DFT results

* Sn7Se4Te3 (R3m): MACE-MPA-0 (machine-learned potential) mean atomic volume 30 A^3/atom
* Ba2Ta2Se2OF2 (I4/mmm): GAM mean atomic volume 20 A^3/atom
* ZrSi3CGe3 (Pmm2): MACE-MPA-0 (machine-learned potential) mean atomic volume 20 A^3/atom
* YSc2InN4 (I-4m2), -1.6% biaxial strain in the (001) plane: r²SCAN mean atomic volume 12 A^3/atom
* Be2CuAlTe4 (I-42m): GGA-PBEsol mean atomic volume 24 A^3/atom
* LiSrP (P-6m2): PET-OMat-S+D3(BJ) (machine-learned potential) mean atomic volume 21 A^3/atom
* V6N (P-31m): optB88-vdW mean atomic volume 12 A^3/atom
* Hf3GeO8 (Pmmm): vdW-DF-cx mean atomic volume 12 A^3/atom